cubic In2PdRh (Fm-3m), (331) surface by r²SCAN → E_vac − E_F 4.5 eV
orthorhombic C3V2W (Immm), (130) surface by r²SCAN → E_vac − E_F 4.3 eV
monoclinic H5Zr3 (C2/m), (010) surface by r²SCAN → E_vac − E_F 2.8 eV
monoclinic Ag2GdIr2LiO24S6 (Cc), (010) surface by r²SCAN → E_vac − E_F 7.0 eV